DFT results

amorphous HfO2 with 6.7 OH per nm², reaction [I]* + HfCl4 → Cl* + [I]HfCl3* at a full inhibitor layer of iodoethane (bound by EtI → C2H5* + I*; 1.7 per nm²), less one molecule per cell,, 1.19 nm² cell | rev-vdW-DF2//r2SCAN+rVV10 (remark: not checked against measurements; in the adsorbed product the ligand only bridges to the surface; one patch of a glass that a learned potential made) | reaction energy (from the separated reactants to the adsorbed products) -1.43 eV
a-In–Ga–Zn–O with cation ratio In:Ga:Zn = 5:1:6, Zn atom (bonded to 5 O; 3.71 Å from the defect) at an O vacancy holding one H (charge -1; as H on metal; the missing O was bonded to 1 In, 1 Ga and 1 Zn; nearest metals In at 1.7 Å, In at 2.0 Å, In at 2.3 Å, Zn at 2.3 Å and Zn at 3.7 Å) | r2SCAN meta-GGA (remark: not checked against measurements; a learned potential made the glass; the structure isn't a minimum in HSE06; metals trap two of the electrons, and in HSE06 such forms are almost never as stable as charge +1; without the cell's charged background, about 0.2 eV higher per unit of positive charge; with the core hole its sign may differ) | initial-state Zn 1s binding-energy shift (relative to its element's mean in the defect-free film) 0.00 eV | initial-state Zn 1s binding-energy shift (relative to the same atom without the defect) 0.06 eV